Computed values

| Crystal | Symmetry | System | Functional | Result |
|---|---|---|---|---|
| Hf₃Zr₂MnGaSb₂ | Amm2, No. 38 | - | HSE06 | density of states within about 0.4 eV of the Fermi level 0.375 states/eV per atom; spin polarisation near the Fermi level -5.75 %; largest spin moment on one atom 4.471 μB |
| Hf₂WAl₂Ga | C2/m, No. 12 | - | HSE06 | density of states within about 0.4 eV of the Fermi level 0.433 states/eV per atom; shear modulus (Hill average) 101.7 GPa; Young's modulus (Hill average) 250.5 GPa; highest zone-centre vibration of the computed cell 458.6 cm⁻¹; energy of mixing from Hf2WAl3 and Hf2WGa3 in the R-3m structure -8.698 meV/atom; Poisson's ratio (Hill average) 0.231 |
| Pd3Ni4 | R3m | Mn substituting for Ni (site 4 of 4), 6.25% Mn | r2SCAN | density of states within about 0.4 eV of the Fermi level 0.825 states/eV per atom; spin polarisation near the Fermi level -61.01 %; net spin moment of the cell 19.74 μB; largest spin moment on one atom 3.905 μB |
| HfRuCo₄ | F-43m, No. 216 | - | r2SCAN | density of states within about 0.4 eV of the Fermi level 0.983 states/eV per atom; spin polarisation near the Fermi level -55.48 %; largest spin moment on one atom 1.760 μB |
| SrRuFeGe2 | I-4m2 | Ga substituting for Ge, 25% Ga | r2SCAN | density of states within about 0.4 eV of the Fermi level 0.485 states/eV per atom; spin polarisation near the Fermi level -18.95 %; net spin moment of the cell 4.524 μB; largest spin moment on one atom 2.531 μB |
| Nb2Fe3Co | R-3m | Ru substituting for Fe, 1 in 12 | r2SCAN | density of states within about 0.4 eV of the Fermi level 0.986 states/eV per atom; spin polarisation near the Fermi level 8.21 %; net spin moment of the cell 34.02 μB; largest spin moment on one atom 2.653 μB |
| Ge₆C | C2/m, No. 12 | - | HSE06 | density of states within about 0.4 eV of the Fermi level 0.029 states/eV per atom |
| MnNiZn6 | P4/mmm | Cu substituting for Ni, 1 in 4 | r2SCAN+rVV10 | density of states within about 0.4 eV of the Fermi level 0.316 states/eV per atom; spin polarisation near the Fermi level -8.73 %; largest spin moment on one atom 3.615 μB |
| Pt3Al | P4/mbm | Ru substituting for Pt (site 1 of 3), 1 in 24 | rev-vdW-DF2 | density of states within about 0.4 eV of the Fermi level 0.624 states/eV per atom |
| MnCoAl₁₂ | Amm2, No. 38 | neutral manganese-on-aluminum antisite defect (next to 9 Al and 2 Co), supercell size: 42 atoms | optB86b-vdW | density of states within about 0.4 eV of the Fermi level 0.355 states/eV per atom; spin polarisation near the Fermi level -9.27 %; net spin moment of the cell 3.218 μB; largest spin moment on one atom 2.988 μB |
| Ba5TaN4F2 | Cm | S substituting for N (4-fold site), 1 in 12 | BEEF-vdW | density of states within about 0.4 eV of the Fermi level 0.233 states/eV per atom |
| HfCuSn | P4/nmm, No. 129 | zirconium substituting for hafnium, 1 of 8 replaced | r2SCAN | density of states within about 0.4 eV of the Fermi level 0.395 states/eV per atom |